HfGa (space group Pbcm), r2SCAN structure, axes c < b < a
functional: r2SCAN + spin-orbit coupling
mean Fermi velocity: 3.21 ×10⁵ m/s

Ru$_{5}$Si$_{3}$ (space group Pbam), r2SCAN-optimized geometry with lattice parameters c < a < b
functional: r2SCAN + spin-orbit coupling
mean Fermi velocity: 2.86 ×10⁵ m/s

SrPtIn (space group Pnma), after r2SCAN structural relaxation, unit cell with b < a < c
functional: HSE06
mean Fermi velocity: 6.81 ×10⁵ m/s

ZrAl3-type Pd3In (space group I4/mmm), r2SCAN structure
functional: r²SCAN
mean Fermi velocity: 6.63 ×10⁵ m/s

LaPd$_{2}$Si$_{2}$ (space group I4/mmm), DFT-r2SCAN optimised crystal structure
functional: PBEsol
mean Fermi velocity: 6.26 ×10⁵ m/s

ZrCu4Ag (space group F-43m), r2SCAN structure
functional: PBEsol
mean Fermi velocity: 3.73 ×10⁵ m/s

ordered PtCd$_{0.5}$Zn$_{0.5}$ (space group P4/mmm), DFT-r2SCAN optimised crystal structure
functional: PBEsol
mean Fermi velocity: 11.5 ×10⁵ m/s

Hf$_{6}$PtAl$_{2}$ (space group P$\bar{6}$2m), DFT-r2SCAN optimised crystal structure
functional: LAK
mean Fermi velocity: 4.72 ×10⁵ m/s